crystal  space group  case  method  remark  specific surface energy [J m-2]
weberite-type calcium pyroantimonate(013) surface  -  -  r²SCAN+rVV10  may be polar  1.86
C₂V₅(131̄) surface  C2/m  -  r²SCAN  -  3.00
Cu2CdSiSe4  Pmn21  (230) surface  r²SCAN  perhaps lowered by a distortion  0.30
Nb₃Si(310) surface  I4̄  -  r²SCAN  -  2.36
ScZrN2  R-3m  (10-14) surface  r²SCAN  -  1.48
BeZnSi2P4  I-4  (102) surface  r²SCAN  -  1.12
GdTaB4  P6/mmm  (0001) surface  r²SCAN  -  2.33
ordered ScSb₀.₅P₀.₅(202̄1) surface  P6₃/mmc  -  r²SCAN  -  1.05